Simulation summary

[PBEsol] melilite-type Be2Nd2SiO7(100) surface, 3.7 Å film: electron affinity = 3.50 eV
[vdW-DF2] In3GaSe3S in Pmc21, 2D slab, 2 layers: electron affinity = 4.86 eV
[HSEsol] Sn3Ge2Si(100) surface in I-4m2, 8.6 Å film, hydrogen-capped: electron affinity = 3.38 eV
[r2SCAN+rVV10] ordered GeS0.5Se0.5 in P21/c, 2D slab, 1 layer (remark: doubtful: it relaxed to a cell whose proportions differ from the given one's by over 8%): electron affinity = 3.37 eV
[r2SCAN+D3(BJ)] Hf4SnSe9Te in Cm, 2D slab, 2 layers: electron affinity = 5.36 eV
[PBEsol] CrPS3Te, substitutional zinc impurity at the chromium site in a sheet, 1 in 6: electron affinity = 5.38 eV
[r2SCAN+D4] Ba2Cu2O3(100) surface in C2/m, 6.5 Å film: electron affinity = 1.40 eV
[AM05] NiO2, substitutional sulfur impurity at the oxygen site in a sheet, 1 in 24 (remark: doubtful): electron affinity = 6.33 eV